Calculated properties

According to ωB97M-V/SMD//B3LYP-D4, the aqueous cleavage of the Si-Si bond of Si(AsH2)(SiH3)(OH)-SiH3 (a cluster model of silicon with arsenic) by water (3 further explicit waters, in pure water, direct path with no adduct) (remark: this method missed its lab check) has an in vacuo electronic energy contribution to the free energy of activation at 25 °C of 124.7 kJ mol⁻¹, a solvation contribution to the Gibbs free energy of activation (implicit solvent, 25 °C) of -66.0 kJ mol⁻¹, a contribution of the zero-point energy change to the free energy of activation at 25 °C of 3.3 kJ mol⁻¹, a thermal enthalpy contribution to ΔG‡ at 25 °C of -2.3 kJ mol⁻¹ and an entropic contribution (−TΔS‡) to the Gibbs free energy of activation at 25 °C of 49.3 kJ mol⁻¹.
At the ωB97M-V/SMD//B3LYP-D4 level, the aqueous oxidation of the Ge-Ge bond of GeH(SiH3)2-GeH3 (a cluster model of SiGe) by H2O2 (3 further explicit waters, etchant at 1 mol/L, one-step oxidation) (remark: this method missed its lab check; B3LYP-D4 and ωB97M-V disagree, so the saddle may be misplaced; probably too high, as this functional overestimates saddles with a long O-O bond; ωB97M-V's barriers for Ge and SiGe are far above those from measured etch rates) shows an in vacuo electronic energy contribution to the free energy of activation at 25 °C of 74.7 kJ mol⁻¹, a solvation contribution to the Gibbs free energy of activation (implicit solvent, 25 °C) of 60.6 kJ mol⁻¹, a contribution of the zero-point energy change to the free energy of activation at 25 °C of -3.0 kJ mol⁻¹, a thermal enthalpy contribution to ΔG‡ at 25 °C of 1.2 kJ mol⁻¹ and an entropic contribution (−TΔS‡) to the Gibbs free energy of activation at 25 °C of 50.9 kJ mol⁻¹.
At the ωB97M-V/SMD//B3LYP-D4 level, the aqueous cleavage of the W-O bond of WO2(OH)-OWO2OH (a cluster model of WO3) by HBr (3 further explicit waters, etchant at 1 mol/L, its parts already together, a path on which the metal first binds the new group) (remark: this method missed its lab check; the metal has fewer neighbors than in many solids, so may react far more easily than its film; the metal may hold too few waters; ωB97M-V's barriers on metals are below measured ones; forms with a further bridge, which can be much lower, were left out) shows an in vacuo electronic energy contribution to the free energy of activation at 25 °C of 132.8 kJ mol⁻¹, a solvation contribution to the Gibbs free energy of activation (implicit solvent, 25 °C) of -93.3 kJ mol⁻¹, a contribution of the zero-point energy change to the free energy of activation at 25 °C of 2.8 kJ mol⁻¹, a thermal enthalpy contribution to ΔG‡ at 25 °C of -1.6 kJ mol⁻¹ and an entropic contribution (−TΔS‡) to the Gibbs free energy of activation at 25 °C of 2.7 kJ mol⁻¹.
According to ωB97M-V/SMD//B3LYP-D4, Si-H scission by HF2⁻ (aq., Si(SiH3)(SnH3)(OH)-H cluster for SiGeSn) (3 extra explicit H2O, [etchant] = 1 M, direct route, no adduct) (remark: this method missed its lab check; a lower path may exist) has an in vacuo electronic energy contribution to the free energy of activation at 25 °C of -15.5 kJ mol⁻¹, a solvation contribution to the Gibbs free energy of activation (implicit solvent, 25 °C) of 86.7 kJ mol⁻¹, a contribution of the zero-point energy change to the free energy of activation at 25 °C of -3.5 kJ mol⁻¹, a thermal enthalpy contribution to ΔG‡ at 25 °C of 1.3 kJ mol⁻¹ and an entropic contribution (−TΔS‡) to the Gibbs free energy of activation at 25 °C of 51.5 kJ mol⁻¹.
According to ωB97M-V/SMD//B3LYP-D4, the aqueous cleavage of the Si-O bond of SiF3-OB(OH)3⁻ (a cluster model of borosilicate glass) by water (3 further explicit waters, in pure water, associative path) (remark: this method missed its lab check; rough, as its top isn't a saddle) has an in vacuo electronic energy contribution to the free energy of activation at 25 °C of 38.5 kJ mol⁻¹, a solvation contribution to the Gibbs free energy of activation (implicit solvent, 25 °C) of 12.5 kJ mol⁻¹, a contribution of the zero-point energy change to the free energy of activation at 25 °C of -14.5 kJ mol⁻¹, a thermal enthalpy contribution to ΔG‡ at 25 °C of 3.6 kJ mol⁻¹ and an entropic contribution (−TΔS‡) to the Gibbs free energy of activation at 25 °C of -12.4 kJ mol⁻¹.
At the ωB97M-V/SMD//B3LYP-D4 level, the aqueous oxidation of the Ge-Si bond of Ge(SiH3)(OH)2-SiH3 (a cluster model of SiGe) by Cl2 (3 further explicit waters, etchant at 1 mol/L, one-step oxidation) (remark: this method missed its lab check; ωB97M-V's barriers for Ge and SiGe are far above those from measured etch rates) shows an in vacuo electronic energy contribution to the free energy of activation at 25 °C of -3.1 kJ mol⁻¹, a solvation contribution to the Gibbs free energy of activation (implicit solvent, 25 °C) of 25.6 kJ mol⁻¹, a contribution of the zero-point energy change to the free energy of activation at 25 °C of 6.4 kJ mol⁻¹, a thermal enthalpy contribution to ΔG‡ at 25 °C of -0.2 kJ mol⁻¹ and an entropic contribution (−TΔS‡) to the Gibbs free energy of activation at 25 °C of 52.3 kJ mol⁻¹.
At the ωB97M-V/SMD//B3LYP-D4 level, the breaking of the Hf-O bond in a cluster model of HfO2, Hf(OH)3-OHf(OH)3, on reaction with HF2⁻ in the aqueous phase (extra explicit waters: 2, etchant: 1 M, path: new group binds to the metal first) (remark: this method missed its lab check; the metal has fewer neighbors than in many solids, so may react far more easily than its film; the metal may hold too few waters; ωB97M-V's barriers on metals are below measured ones; forms with a further bridge, which can be much lower, were left out) shows an in vacuo electronic energy contribution to the free energy of activation at 25 °C of 57.8 kJ mol⁻¹, a solvation contribution to the Gibbs free energy of activation (implicit solvent, 25 °C) of 1.6 kJ mol⁻¹, a contribution of the zero-point energy change to the free energy of activation at 25 °C of 2.2 kJ mol⁻¹, a thermal enthalpy contribution to ΔG‡ at 25 °C of -2.1 kJ mol⁻¹ and an entropic contribution (−TΔS‡) to the Gibbs free energy of activation at 25 °C of 3.7 kJ mol⁻¹.
At the ωB97M-V/SMD//B3LYP-D4 level, the aqueous oxidation of the Si-P bond of SiH2(OH)-PH2 (a cluster model of phosphorus-doped silicon) by H2O2 (3 more waters included explicitly, 1 mol dm⁻³ etchant, oxidation proceeds stepwise) (remark: this method missed its lab check; leaves out a competing branch in which the oxidant splits) shows an in vacuo electronic energy contribution to the free energy of activation at 25 °C of -4.7 kJ mol⁻¹, a solvation contribution to the Gibbs free energy of activation (implicit solvent, 25 °C) of 55.3 kJ mol⁻¹, a contribution of the zero-point energy change to the free energy of activation at 25 °C of 3.8 kJ mol⁻¹, a thermal enthalpy contribution to ΔG‡ at 25 °C of -2.0 kJ mol⁻¹ and an entropic contribution (−TΔS‡) to the Gibbs free energy of activation at 25 °C of 53.8 kJ mol⁻¹.
According to ωB97M-V/SMD//B3LYP-D4, the aqueous cleavage of the Si-Si bond of SiF-Si at a corner of a ten-atom cage cut from silicon and capped with H, as on a (111) face (a cluster model of silicon) by water (associative route in pure H₂O, 3 explicit waters in addition to the reactants) (remark: this method missed its lab check; a lower path may exist) has an in vacuo electronic energy contribution to the free energy of activation at 25 °C of 125.7 kJ mol⁻¹, a solvation contribution to the Gibbs free energy of activation (implicit solvent, 25 °C) of -64.9 kJ mol⁻¹, a contribution of the zero-point energy change to the free energy of activation at 25 °C of -2.5 kJ mol⁻¹, a thermal enthalpy contribution to ΔG‡ at 25 °C of 1.5 kJ mol⁻¹ and an entropic contribution (−TΔS‡) to the Gibbs free energy of activation at 25 °C of 41.7 kJ mol⁻¹.
According to ωB97M-V/SMD//B3LYP-D4, Ge-H scission by OH⁻ (aq., GeH(SiH3)(OH)-H cluster for SiGe) (explicit solvation by 3 further H2O, 1 mol dm⁻³ etchant, by an associative mechanism) (remark: this method missed its lab check; rough, as its top isn't a saddle; ωB97M-V's barriers for Ge and SiGe are far above those from measured etch rates) has an in vacuo electronic energy contribution to the free energy of activation at 25 °C of 9.6 kJ mol⁻¹, a solvation contribution to the Gibbs free energy of activation (implicit solvent, 25 °C) of 29.2 kJ mol⁻¹, a contribution of the zero-point energy change to the free energy of activation at 25 °C of 4.9 kJ mol⁻¹, a thermal enthalpy contribution to ΔG‡ at 25 °C of -3.3 kJ mol⁻¹ and an entropic contribution (−TΔS‡) to the Gibbs free energy of activation at 25 °C of 59.2 kJ mol⁻¹.
At the ωB97M-V/SMD//B3LYP-D4 level, the aqueous cleavage of the W-O bond of WO2(OH)-OWO2OH (a cluster model of WO3) by Cl⁻ (3 further explicit waters, etchant at 1 mol/L, a path on which the metal first binds the new group) (remark: this method missed its lab check; the metal has fewer neighbors than in many solids, so may react far more easily than its film; the metal may hold too few waters; ωB97M-V's barriers on metals are below measured ones; forms with a further bridge, which can be much lower, were left out) shows an in vacuo electronic energy contribution to the free energy of activation at 25 °C of 23.7 kJ mol⁻¹, a solvation contribution to the Gibbs free energy of activation (implicit solvent, 25 °C) of 27.4 kJ mol⁻¹, a contribution of the zero-point energy change to the free energy of activation at 25 °C of -6.9 kJ mol⁻¹, a thermal enthalpy contribution to ΔG‡ at 25 °C of -1.0 kJ mol⁻¹ and an entropic contribution (−TΔS‡) to the Gibbs free energy of activation at 25 °C of 0.1 kJ mol⁻¹.
At the ωB97M-V/SMD//B3LYP-D4 level, the aqueous oxidation of the Si-Si bond of Si(OH)3-SiH3 (a cluster model of silicon) by H2O2 (6 further explicit waters, etchant at 1 mol/L, multistep oxidation) (remark: this method missed its lab check) shows an in vacuo electronic energy contribution to the free energy of activation at 25 °C of -6.5 kJ mol⁻¹, a solvation contribution to the Gibbs free energy of activation (implicit solvent, 25 °C) of 36.8 kJ mol⁻¹, a contribution of the zero-point energy change to the free energy of activation at 25 °C of 5.4 kJ mol⁻¹, a thermal enthalpy contribution to ΔG‡ at 25 °C of -4.5 kJ mol⁻¹ and an entropic contribution (−TΔS‡) to the Gibbs free energy of activation at 25 °C of 63.3 kJ mol⁻¹.
According to ωB97M-V/SMD//B3LYP-D4, F⁻-induced Si–N bond scission in Si(NH2)2F-NHSiH3 (a cluster representing silicon nitride) in water (no further explicit waters, etchant at 1 mol/L, associative path) (remark: this method missed its lab check; with so few waters the separated reactants lie too high, so the etchant seems too reactive; ωB97M-V's Si-N barriers are far below those from measured etch rates) has an in vacuo electronic energy contribution to the free energy of activation at 25 °C of 128.3 kJ mol⁻¹, a solvation contribution to the Gibbs free energy of activation (implicit solvent, 25 °C) of 15.0 kJ mol⁻¹, a contribution of the zero-point energy change to the free energy of activation at 25 °C of -11.3 kJ mol⁻¹, a thermal enthalpy contribution to ΔG‡ at 25 °C of 1.9 kJ mol⁻¹ and an entropic contribution (−TΔS‡) to the Gibbs free energy of activation at 25 °C of -6.9 kJ mol⁻¹.
According to ωB97M-V/SMD//B3LYP-D4, the aqueous cleavage of the Hf-O bond of HfF3-OSi(OH)3 (a cluster model of a silicate of Hf) by water (3 further explicit waters, in pure water, hydrolysis) (remark: this method missed its lab check; rough, as its top isn't a saddle; the metal has fewer neighbors than in many solids, so may react far more easily than its film; the metal may hold too few waters; ωB97M-V's barriers on metals are below measured ones; forms with a further bridge, which can be much lower, were left out) has an in vacuo electronic energy contribution to the free energy of activation at 25 °C of 74.7 kJ mol⁻¹, a solvation contribution to the Gibbs free energy of activation (implicit solvent, 25 °C) of 2.8 kJ mol⁻¹, a contribution of the zero-point energy change to the free energy of activation at 25 °C of -7.3 kJ mol⁻¹, a thermal enthalpy contribution to ΔG‡ at 25 °C of -0.4 kJ mol⁻¹ and an entropic contribution (−TΔS‡) to the Gibbs free energy of activation at 25 °C of -0.6 kJ mol⁻¹.
According to ωB97M-V/SMD//B3LYP-D4, the aqueous cleavage of the Si-Cl bond of SiH(SiH3)2-Cl (a cluster model of silicon after a halogen's etch) by water (helped by HF) (3 further explicit waters, etchant at 1 mol/L, associative path) (remark: this method missed its lab check; rough, as its top isn't a saddle) has an in vacuo electronic energy contribution to the free energy of activation at 25 °C of 11.9 kJ mol⁻¹, a solvation contribution to the Gibbs free energy of activation (implicit solvent, 25 °C) of -31.2 kJ mol⁻¹, a contribution of the zero-point energy change to the free energy of activation at 25 °C of 4.7 kJ mol⁻¹, a thermal enthalpy contribution to ΔG‡ at 25 °C of 3.3 kJ mol⁻¹ and an entropic contribution (−TΔS‡) to the Gibbs free energy of activation at 25 °C of 46.4 kJ mol⁻¹.
At the ωB97M-V/SMD//B3LYP-D4 level, the splitting of the germanium–hydrogen bond of Ge(SiH3)2(OH)–H (a cluster mimicking SiGe) by HF dissolved in water (explicit solvation by 3 further H2O, 1 mol dm⁻³ etchant, by an associative mechanism) (remark: this method missed its lab check; ωB97M-V's barriers for Ge and SiGe are far above those from measured etch rates) shows an in vacuo electronic energy contribution to the free energy of activation at 25 °C of 115.2 kJ mol⁻¹, a solvation contribution to the Gibbs free energy of activation (implicit solvent, 25 °C) of -35.0 kJ mol⁻¹, a contribution of the zero-point energy change to the free energy of activation at 25 °C of -5.6 kJ mol⁻¹, a thermal enthalpy contribution to ΔG‡ at 25 °C of -0.1 kJ mol⁻¹ and an entropic contribution (−TΔS‡) to the Gibbs free energy of activation at 25 °C of 51.3 kJ mol⁻¹.